Calculated properties

We ran DFT-HSE06 on Ga₃N₂P in Imm2 and found that its formation energy is -0.36 eV atom⁻¹.
We ran DFT (LDA) on a neutral Cs vacancy defect in cesium zirconate (Cs₂ZrO₃) in Cmcm (36-atom simulation cell) and found that its net μ_spin per cell is 0.997 μ_B and its maximum atom-resolved spin moment is 0.072 μ_B.
We ran DFT-r2SCAN on Ta₅NbW₆ in Immm and found that its a-axis lattice constant is 4.566 Å, its lattice parameter b is 6.456 Å, its unit cell dimension c is 13.66 Å, its ρ_calc is 17.32 g/cm^3, its average distance from each atom to its closest neighbor is 2.788 Å and its shortest interatomic distance d_min is 2.786 Å.
When the (0 0 1) surface of celestine (strontium sulfate) in Pnma (t_film = 10.3 Å) is calculated with DFT-PBEsol, the valence band maximum below the vacuum level is 7.05 eV.
When BeCd₃Te₄(1 0 0) in I4̄2m (t_film = 15.7 Å) is calculated with DFT-HSE06, the valence band maximum below the vacuum level is 5.94 eV.
When a neutral Pt vacancy defect (next to 5 Ni and 7 Pt) in Pt₇Ni₅ in P2/m (24-atom cell, Pt-rich growth conditions) is calculated with MACE-MPA-0 (machine-learned potential), the energy of formation is 1.35 eV.
When Ti₃Cu₂Al₄(0 1 0) in C2/m (t_film = 8.5 Å) is calculated with DFT-HSE06 (remark: doubtful: it includes the strain energy of another functional's geometry), the surface formation energy is 1.81 J m-2.
We ran DFT-r2SCAN on V₃Cr in Immm and found that its a-axis lattice constant is 2.929 Å, its lattice parameter b is 4.166 Å, its unit cell dimension c is 8.342 Å, its ρ_calc is 6.682 g/cm^3, its average distance from each atom to its closest neighbor is 2.492 Å and its shortest interatomic distance d_min is 2.473 Å.